Compound  System  Theory  Remark  Free-surface segregation energy, ΔE_seg^FS, relative to substitutional solute in bulk Ru, with the solute where cleavage leaves it (negative = segregation favored) [eV]
Mo impurity at the (21-31) twin boundary of hcp Ru  solute coverage of one atom per 0.93 nm²  r2SCAN meta-GGA  not checked against measurements; the host has moments that may be an artifact  -0.11